DFT results

We ran HSE06 hybrid DFT on oxygen vacancy near the interface of (0001)-oriented Al$_{0.25}$Ga$_{0.75}$N with Al$_2$O$_3$ (N-face (000-1) Al$_{0.25}$Ga$_{0.75}$N/a-Al$_2$O$_3$ interface 2, site 1.1 Å into the Al$_2$O$_3$, bonded to 3 Al) (remark: one site in one model; a metastable level; the defect moves or rebonds away from this site; this method missed its lab check) and found that its E$_t$ − E$_v$ (+1/0), Al$_{0.25}$Ga$_{0.75}$N is 1.52 eV, its E$_c$ − E(+1/0), Al$_{0.25}$Ga$_{0.75}$N is 2.20 eV, its thermodynamic charge-state transition energy (+1/0) measured from the valence band top of amorphous Al$_2$O$_3$ is 2.45 eV and its trap level (+1/0) below E$_C$ of a-Al$_2$O$_3$ is 2.98 eV.
When an N-Si2Ga dangling bond near the polar Al$_{0.25}$Ga$_{0.75}$N/Si$_3$N$_4$ interfaces (1.4 Å into the amorphous Si3N4 from interface 1, the metal face, (0001), of Al0.25Ga0.75N against Si3N4) is calculated with TASK (remark: one site in one model; one charge is only metastable; the glass itself may hold the carrier; the same calculation in HSE06 missed its lab check), the E$_t$ − E$_v$ (0/-1), Al$_{0.25}$Ga$_{0.75}$N is 0.31 eV.